S at the fcc Cu Σ17(410)[001] symmetric tilt grain boundary, solute in its most stable interstitial site, area per solute 0.79 nm²
functional: r2SCAN meta-GGA
remark: this method missed its lab check
solute binding energy relative to a substitutional site in bulk Cu, negative if bound: -0.63 eV